DFT results

## HfZrO4 in Pc, Al on Zr's site next to Y on Zr's site, polar orthorhombic phase, Hf and Zr in alternate (001) planes, charge 0, atom: Y with 7 O at 2.19 to 2.37 Å, part of the defect
r²SCAN ΔSCF results
remark: such values missed their lab check, which had only other elements
Y 3d core-level shift with respect to Y_Hf in the -1 charge state: 0.33 eV
Y 3d initial-state CLS vs. Y_Hf (q = -1): 0.31 eV
final-state relaxation contribution to the Y 3d BE shift (reference: Y on the Hf sublattice at charge -1): 0.02 eV

## monoclinic ZrO2 in #14, Ga_Zr-Y_Zr associate, charge -2, atom: Y with 7 O at 2.17 to 2.41 Å, part of the defect
PBEsol ΔSCF on r²SCAN geometries results
remark: such values missed their lab check, which had only other elements
Y 3d core-level shift with respect to Y_Zr in the -1 charge state: 0.03 eV

## hexagonal La2O3 in #164, Al_La-Y_La associate, charge 0, atom: Y with 7 O at 2.20 to 2.77 Å and 1 Al at 3.22 Å, part of the defect
HSE06 ΔSCF on r²SCAN geometries results
remark: such values missed their lab check, which had only other elements
Y 3d core-level shift with respect to Y_La in the 0 charge state: 0.06 eV

## HfSiO4 in #141, P_Si-Y_Hf associate, charge 0, atom: Y with 8 O at 2.22 to 2.43 Å, part of the defect
r²SCAN ΔSCF results
remark: such values missed their lab check, which had only other elements
Y 3d core-level shift with respect to Y_Hf in the -1 charge state: 0.48 eV
Y 3d initial-state CLS vs. Y_Hf (q = -1): 0.47 eV
final-state relaxation contribution to the Y 3d BE shift (reference: Y on the Hf sublattice at charge -1): 0.01 eV